Calculated properties

Calculations on ErSc3O6 in Ibca with PBEsol yield a static dielectric constant of 16.8.
With PBE, we obtain for TiTc3 in Fm-3m a density of 9.63 g/cm³, an energy above competing phases of 49 meV/atom, a cohesive energy of 6.71 eV/atom and a states at Fermi level of 0.80 per eV per atom.
With r²SCAN, we obtain for Rb2SnO2 in P21/m a density of 4.14 g/cm³, an energy above competing phases of 33 meV/atom and a cohesive energy of 3.55 eV/atom.
With PBEsol, we obtain for Lu2YS4 in Cmmm a density of 6.21 g/cm³ and a states at Fermi level of 0.22 per eV per atom.
Calculations on KF3 in R-3m with HSE06 yield a calculated least direct gap of 4.32 eV.
With r²SCAN+rVV10, we obtain for calcium diantimonide in P21/m a volume of 28.7 Å³/atom.
Calculations on In4GeSiS4 in P-3m1 with HSE06 yield a formation energy of -0.51 eV/atom.
Calculations on TlPb2Nb3O10 in C2/m with r²SCAN yield a holes' distance to the next band at their edge of 0.19 eV, an electrons' least distance to the next band, among the states near their edge of 0.00 eV, a holes' least distance to the next band, among the states near their edge of 0.00 eV, a distance from the electrons' edge to the other spin's of 0.00 eV and a distance from the holes' edge to the other spin's of 0.00 eV.